## β-Si3N4 [P63/m], P on Si's site, net spin 1 μB at charge 0 and 0 μB at charge -1, in a metastable form at charge 0
HISS results
remark: one charge is never the lowest (negative U); it has rearranged away from the named sites; one vibration describes it poorly; from an extrapolated curve; such barriers missed their lab check, and real ones can be far lower
classical thermal barrier for hole capture from the 1D configuration-coordinate model, starting charge state -1: 0.62 eV

## amorphous Al2O3 with 7.2 F per nm², C atom (in C2H6Al; bonded to 3 H and Al; one of 2 alike) of reacted AlMe3 (split into C2H6Al (on F) and CH3 (on Al)), coverage 0.90 per nm²
r²SCAN ΔSCF on r²SCAN+rVV10 geometries results
remark: its lab check passed, but had no case like this; one small patch, and a learned potential made the glass; the surface is metastable, as it has a lower form; other products may be lower
C 1s core ionization energy (relative to the vacuum level of the surface with no adsorbate, calibrated using one experimental peak): 289.77 eV

## o-Hf0.5Zr0.5O2(100) on a-Al2O3, O atom (bonded to 3 Al at 1.75 to 2.01 Å; 2.0 Å into the amorphous Al2O3 from the interface) in a stack
HSE results
remark: one small model of the interface; the alloy is an ordered stand-in
ground-state intrinsic atomic orbital charge q_IAO of O: -0.89 e

## FSG dielectric (SiOF) with [F] = 7 at.% (Si36F8O68), reaction Si-O + NH3 → Si-NH2 + H-O of one molecule with one Si-O bond, for one representative 1.62 Å Si–O bond, attacked Si coordinated by 4 O, leaving O by 2 Si, Si–O–Si angle 150°
r²SCAN+rVV10 results
remark: not checked against measurements; the glass is a bond-switching model
ΔE(free molecule + empty glass → pre-reaction complex): -0.41 eV

## cyclo[CH(O)CH2CH2CHCHCH](ads) on Mo(110)
r²SCAN+rVV10//rev-vdW-DF2 results
remark: the same calculation in rev-vdW-DF2 missed its lab check
formation energy referenced to gas-phase H2O, CH4 and H2: 3.86 eV

## vacuum-separated HfO2 (111) slab containing 5 cation planes and constructed from the non-centrosymmetric orthorhombic structure (space group Pca2_1), P along c, 1 F⁻ adsorbed on the P+ surface and 1 F substituting for O on the P− surface per 45 Å²
r²SCAN+rVV10 results
remark: not checked against measurements
mean bond length of F bound to 1 cation (at the polarization's positive face): 1.94 Å
mean Bader charge of F bound to 1 cation (at the polarization's positive face): -0.73 e
⟨M–O⟩ bond length of 2-coordinated O at the positive polar (P⁺) termination: 1.98 angstrom
mean net Bader charge of O coordinated to 2 metal atoms at the positive polar face: -1.25 e
⟨M–O⟩ bond length of 3-coordinated O at the positive polar (P⁺) termination: 2.15 angstrom
mean net Bader charge of O coordinated to 3 metal atoms at the positive polar face: -1.33 e

## Si(111) with a full monolayer of atomic H in atop positions, ordered monolayer of the alkyne C6H10 (Si-H* + R-C≡CH → Si-CH=CHR*, R = butyl)
rev-vdW-DF2 results
remark: not checked against measurements; a small difference, which magnifies errors
differential reaction energy per molecule from 3.13 to 3.91 molecules/nm² (negative = favorable): -2.5 eV
differential reaction energy per molecule from 3.91 to 5.21 molecules/nm² (negative = favorable): -1.3 eV

## single gas-phase pair of neutral Ti and Ir atoms, lowest-energy electronic solution found, head-on encounter, energy as ECM
scalar-relativistic r²SCAN results
remark: not checked against measurements; r2SCAN's free Ti atom has a configuration that isn't the lowest in CCSD(T); lacks spin-orbit coupling, which matters here
distance of closest approach r0 at E = 1 eV: 1.546 angstrom
distance of closest approach r0 at E = 3 eV: 1.507 angstrom
distance of closest approach r0 at E = 10 eV: 1.409 angstrom
distance of closest approach r0 at E = 30 eV: 1.263 angstrom
distance of closest approach r0 at E = 100 eV: 1.052 angstrom

## amorphous SiO2 with 4.1×10¹⁴ OH/cm², reaction [CH3O3S]* + MoO2Cl2 → Cl* + [CH3O3S]MoO2Cl at a full inhibitor layer of methanesulfonic acid (bound by MeSO3H + OH* → CH3SO3* + H2O; 3.4 per nm²), surface cell area 1.45 nm²
rev-vdW-DF2//r²SCAN+rVV10 results
remark: not checked against measurements; one patch of a glass that a learned potential made; the slab has a lower form
adsorbed-product state energy with respect to the isolated reactants: 0.15 eV
reaction energy including product desorption, relative to the separated reactants: 0.64 eV

## clean (001) surface of C54-TiSi2, tricarbonyl(1,3-cyclohexadiene)ruthenium adsorbed, surface cell area 1.57 nm²
transition-state theory on rev-vdW-DF2//r²SCAN+rVV10 results
remark: not checked against measurements; includes a rearrangement of the surface; the adsorbed molecule has a nearly broken bond; the slab has a lower form
activation energy of non-dissociative desorption at 250 °C (Arrhenius): 2.97 eV
common logarithm of k_des in s⁻¹ for the molecularly adsorbed species leaving intact at 150 °C: -13.8
common logarithm of k_des in s⁻¹ for the molecularly adsorbed species leaving intact at 250 °C: -7.0
common logarithm of k_des in s⁻¹ for the molecularly adsorbed species leaving intact at 350 °C: -2.4
common logarithm of k_des in s⁻¹ for the molecularly adsorbed species leaving intact at 450 °C: 0.8

## gas-phase dissociative electron attachment e⁻ + SiMe(vinyl) → Si(vinyl)⁻ + CH3
r²SCAN-D4//ωB97X-D3(BJ) results
remark: not checked against measurements
thermochemical threshold at 0 K: 1.57 eV

## gaseous NiBr2, name: nickel dibromide
ωB97X-D3(BJ) results
harmonic vibrational frequency of mode 1 of 4 (ascending order): 60 cm^-1
harmonic vibrational frequency of mode 2 of 4 (ascending order): 61 cm^-1
harmonic vibrational frequency of mode 3 of 4 (ascending order): 223 cm^-1
harmonic vibrational frequency of mode 4 of 4 (ascending order): 421 cm^-1